Simulation summary

- near-interface H interstitial in the o-Hf$_{0.5}$Zr$_{0.5}$O$_2$(100)/a-SiO$_2$ stack, 0.9 Å into the amorphous SiO2 from interface 1, bonded to 1 O at charge +1, bonded to 1 Si at charge -1: hybrid DFT (HSE06) (remark: one site in one model; a metastable level; the H stays a proton, with its electrons on the stack's own atoms; this method missed its lab check; includes rebonding) vertical level above valence band of orthorhombic Hf0.5Zr0.5O2 (charge 0 to +1) 3.90 eV, E$_{rel}$ (q: 0 → +1, after the vertical transition) 1.62 eV, configuration coordinate displacement ΔQ for the +1/0 transition 5.0 amu^½ Å